DFT results

DFT (r2SCAN) run on ordered Ba0.5Sr0.5NbO3 (space group P4/mmm, #123), +6.75% shear strain between [110] and [001] finished: average nearest-neighbour interatomic distance = 2.184 angstrom, shortest Nb–neighbor distance in the first coordination shell = 2.034 angstrom, maximum distance from Nb to its first-shell neighbors = 2.037 angstrom
DFT-LDA run on ordered InP0.25As0.5Sb0.25 (space group Pm, #6), -3% uniaxial strain along [010], other dimensions held finished: average nearest-neighbour interatomic distance = 2.576 angstrom, shortest In–neighbor distance in the first coordination shell = 2.530 angstrom, maximum distance from In to its first-shell neighbors = 2.747 angstrom
DFT (PBEsol) run on B32 LiGa, on the lattice of LiAl finished: average nearest-neighbour interatomic distance = 2.745 angstrom, average nearest-neighbor distance at the 8-coordinate Ga site = 2.745 angstrom
DFT (PBE) run on ScGaMgO4 (space group R3m), +4.5% biaxial strain in the (10-10) plane, other dimensions held finished: average nearest-neighbour interatomic distance = 2.041 angstrom, shortest O–neighbor distance in the first coordination shell = 1.955 angstrom, maximum distance from O to its first-shell neighbors = 2.250 angstrom